Computed values

## cubic AlAs$_{8}$Ga$_{7}$ (space group F-43m), Re incorporated on the Al sublattice, atomically ordered alloy
HSE results
nearest-neighbour Re–As distance, charge state +1: 2.40 Å
rhenium displacement from the lattice site in the +1 charge state: 0.02 Å
nearest-neighbour Re–As distance, charge state 0: 2.39 Å
rhenium displacement from the lattice site in the 0 charge state: 0.01 Å